Calculated properties

formula & system & experiment & method & work function Φ [eV] \\
\hline
B1 cadmium sulphide & (110) facet, slab thickness = 13.4 Å & CdS (P63mc): work function = 5.01 eV & DFT-PBEsol & 5.08 \\